pristine anatase TiO2(101), reaction Ti(dmae)2* + Hdmae(g) → Ti(dmae)3* + H* (on O) (dmae = 2-dimethylaminoethoxide) at a top Ti atom (originally bonded to 5 O), cell area 1.55 nm² by HSE06-D3(BJ)//r²SCAN+rVV10 (remark: not checked against measurements; a state may be metastable; crowded by its periodic images) -> reaction energy of the ligand's uptake -0.40 eV
NiO(100) at zero adsorbate coverage, reaction NiCl2(NH3)* + NH3(g) → NiCl2(NH3)2* at a top Ni atom (originally bonded to 5 O), cell area 1.38 nm² by rev-vdW-DF2//r²SCAN+rVV10 (remark: not checked against measurements) -> reaction energy of the ligand's uptake -0.68 eV
amorphous ZrF4 model, reaction Zr* + F* + HBr(g) → ZrBr* + HF(g) at a top Zr atom (originally bonded to 6 F), cell area 1.39 nm² by HSE06-D3(BJ)//r²SCAN+rVV10 (remark: not checked against measurements; one site of one small amorphous model) -> reaction energy of the ligand's uptake 0.15 eV
SnF4(001), reaction Sn(tfac)* + F* + Htfac(g) → Sn(tfac)2* + HF(g) (tfac = trifluoroacetylacetonate) at a top Sn atom (originally bonded to 6 F), cell area 1.65 nm² by HSE06-D3(BJ)//r²SCAN+rVV10 (remark: not checked against measurements) -> reaction energy of the ligand's uptake 0.28 eV
bare (0001) surface of hexagonal La2O3, reaction LaCl3(NH3)* + NH3(g) → LaCl3(NH3)2* at a top La atom (originally bonded to 6 O), cell area 1.20 nm² by RPBE//r²SCAN+rVV10 (remark: not checked against measurements; a state may be metastable) -> reaction energy of the ligand's uptake 0.18 eV
F-covered bixbyite Y2O3(111) with 3.1 F atoms per nm², reaction YH2* + F* + H2(g) → YH3* + HF(g) at a top Y atom (originally bonded to 3 O and 3 F), cell area 1.94 nm² by rev-vdW-DF2//r²SCAN+rVV10 (remark: not checked against measurements) -> reaction energy of the ligand's uptake 2.37 eV
α-PdCl2(110) surface, reaction Pd* + Cl* + H2(g) → PdH* + HCl(g) at a top Pd atom (originally bonded to 4 Cl), cell area 1.55 nm² by HSE06-D3(BJ)//r²SCAN+rVV10 (remark: not checked against measurements) -> reaction energy of the ligand's uptake 0.91 eV
ScF3(100) surface at a six-coordinate site, reaction Sc(NMe2)2* + F* + HNMe2(g) → Sc(NMe2)3* + HF(g) at a top Sc atom (originally bonded to 6 F), cell area 1.62 nm² by r²SCAN+rVV10 (remark: not checked against measurements; a state may be metastable) -> reaction energy of the ligand's uptake 2.13 eV
GaN(0001), with three F for every four top Ga atoms, reaction Ga(OCH3)2* + F* + Si(CH3)3(OCH3)(g) → Ga(OCH3)3* + SiF(CH3)3(g) at a top Ga atom (originally bonded to 3 N and 3 F), 1.40 nm² cell by rev-vdW-DF2//r²SCAN+rVV10 (remark: not checked against measurements; a state may be metastable; the polar slab has an unscreened field) -> reaction energy of the ligand's uptake -0.61 eV
GaF3(01-12) at its sixfold site, reaction Ga(OCH3)* + F* + CH3OH(g) → Ga(OCH3)2* + HF(g) at a top Ga atom (originally bonded to 6 F), 2.01 nm² cell by ωB97M-V//r²SCAN+rVV10 (remark: not checked against measurements; a state may be metastable) -> reaction energy of the ligand's uptake -0.09 eV
MgF2(110), reaction Mg* + F* + Hacnac(g) → Mg(acnac)* + HF(g) (acnac = 4-iminopent-2-en-2-olate) at a top Mg atom (originally bonded to 5 F), cell area 1.58 nm² by RPBE//r²SCAN+rVV10 (remark: not checked against measurements) -> reaction energy of the ligand's uptake 0.65 eV
fluorinated α-Al2O3(0001), with 10.2 F per nm², reaction Al* + F* + H(Me2amd)(g) → Al(Me2amd)* + HF(g) (Me2amd = N,N'-dimethylacetamidinate) at a top Al atom (originally bonded to 3 F and 3 O), in a rebuilt form of the surface, 1.37 nm² cell by r²SCAN+rVV10 (remark: not checked against measurements; the surface has many rebuilt forms, and lower ones may exist) -> reaction energy of the ligand's uptake -1.53 eV